{"compound": "cyclo[C(CHCH)CH(O)CHCHCHCH]* + * → cyclo[C(CHC)CH(O)CHCHCHCH]* + H* over Ru(10-11)", "method": "r2SCAN+rVV10//rev-vdW-DF2", "remark": "the same calculation in rev-vdW-DF2 missed its lab check", "forward barrier Ea,fwd, referenced to the adsorbed reactant [eV]": 0.45}